Calculated properties

| compound | symmetry | case | theory | remark | result |
|---|---|---|---|---|---|
| hafnium nickel antimonide HfNiSb | Pmma, No. 51 | - | PBEsol+DMFT | - | largest lasting moment of a d shell in the paramagnet 0.022 μB; largest instantaneous moment of a d shell 1.032 μB; mass enhancement of the quasiparticles 1.068 |
| intermetallic ZrTiPd | I4mm, No. 107 | (110) surface plane, t_film = 11.2 Å | DFT (PBEsol) | - | surface energy 1.96 J/m2 |
| gold tin bismuth antimonide Au3Sn3BiSb2 | P1, No. 1 | - | MACE-MPA-0 (machine-learned potential) | - | shear modulus (Hill average) 10.54 GPa; Young's modulus (Hill average) 29.60 GPa; highest zone-centre vibration of the computed cell 142.1 cm⁻¹; energy of mixing from AuSnSb and AuSnBi in the R3 structure 0.108 meV/atom; Poisson's ratio (Hill average) 0.405; longitudinal speed of sound in a polycrystal 2.611 km/s |
| Cs3RbBr4 | Cmmm | - | HSE06 hybrid DFT | - | lattice constant a 10.28 Å; lattice constant b 14.52 Å; lattice constant c 5.133 Å |
| indium gallium aluminum nitride InGa3Al3N7 | Cm, No. 8 | - | PET-OMAD-S (machine-learned potential) | - | shear modulus (Hill average) 93.77 GPa; Young's modulus (Hill average) 239.3 GPa; highest zone-centre vibration of the computed cell 760.0 cm⁻¹; energy of mixing from In4Al3N7 and Ga4Al3N7 in the Imm2 structure 11.55 meV/atom; Poisson's ratio (Hill average) 0.276; Vickers hardness (empirical estimate) 14.16 GPa |
| intermetallic Fe6Co | R-3m, No. 166 | neutral iron vacancy (V_Fe) (next to 3 Co and 5 Fe), 28-atom supercell | PBEsol+DMFT | - | largest lasting moment of a d shell in the paramagnet 1.926 μB; largest instantaneous moment of a d shell 2.420 μB |
| scandium indium sulfide ScIn2S4 | Imma, No. 74 | gallium-on-indium substitution (Ga_In) (4-fold site), 1 out of 8 | DFT (PBEsol) | - | density of states within about 0.4 eV of the Fermi level 0.380 states/eV per atom |
| Ba2Pt6GaAs | R-3m | - | r2SCAN+SOC | doubtful: it includes the strain energy of another functional's geometry | energy of formation -0.73 eV/atom |
| thallium indium bromide Tl4InBr5 | I4/m, No. 87 | (100) surface plane, t_film = 10.3 Å | vdW-DF3-opt1 | doubtful: it includes the strain energy of another functional's geometry | surface energy 0.20 J/m2 |
| MnVP2O8F2 | P-1, No. 2 | neutral fluorine vacancy (Vac_F), 28-atom supercell | DFT (PBEsol) | - | net spin moment of the cell 9 μB; largest spin moment on one atom 3.257 μB |
| intermetallic PtAg3 | C2/m, No. 12 | (010) surface plane, t_film = 4.2 Å | r2SCAN+SOC | - | computed band gap 0.00 eV |
| calcium lead sulfide CaPb4S5 | Immm, No. 71 | (100) surface plane, t_film = 8.3 Å | SG4 | - | surface energy 0.44 J/m2 |
| Hg2SeTe | P-4m2, No. 115 | - | r2SCAN meta-GGA | - | lattice constant a 4.527 Å; lattice constant c 12.66 Å; density 7.775 g/cm³; mean distance to the nearest neighbour 2.747 Å; shortest distance between two atoms 2.697 Å |
| NbCoGe | Pnma | (001) surface, 10.6 Å film | vdW-DF3-opt2 | - | density of states within about 0.2 eV of the Fermi level 0.960 states/eV per atom |
| sulphur (S) | C2/c, No. 15 | - | TASK | - | hole mass (harmonic mean over directions) 0.431 m_e |
| intermetallic Co3Cu4 | Imm2, No. 44 | (010) surface plane, t_film = 8.9 Å | MEAM (force field) | - | surface energy 1.61 J/m2 |